{"formula": "MoMnFeAl", "sg": "#99", "xc": "MACE-MPA-0 (machine-learned potential)", "formation enthalpy [eV/atom]": -0.19}
{"formula": "Mg₂SnGeP₄", "sg": "#82", "xc": "DFT-PBEsol", "remark": "doubtful", "CBM effective mass [m0]": 0.21}
{"formula": "Lu₂AlSi₂", "sg": "#71", "case": "on the lattice of Hf2AlSi2", "xc": "r2SCAN+SOC", "calculated energy gap [eV]": 0.00}
{"formula": "K2NaAuF6", "sg": "Fm-3m", "xc": "SevenNet-0 (machine-learned potential)", "remark": "without LO-TO splitting", "highest optical phonon frequency at Γ [cm^-1]": 466}